Calculations on an extra He atom in amorphous Ta4N5 (mean over cells, without zero-point energy) with PBEsol on rescaled r2SCAN geometries (remark: not checked against measurements; a cell of the glass isn't fully settled; a learned potential made the glass) yield a solution energy at the most stable site (per atom, from He gas) of 0.68 eV.